Within r²SCAN+rVV10, the reaction GeH4(g) → GeH3* + H* (dissociative adsorption; GeH3 goes to the In atom and H to the P atom) at the two atoms of one dimer (bare In and bare P) on clean InP(001)-(2×4) mixed-dimer reconstruction (in-plane supercell area of 2.77 nm²) is found to have a TS bond length of the new Ge-In bond of 2.90 Å, a TS bond length of the new H-P bond of 1.78 Å, a TS bond length of the scissile Ge-H bond of 1.87 Å and a lower bound for the imaginary frequency ν‡ at the saddle point of 877 cm^-1.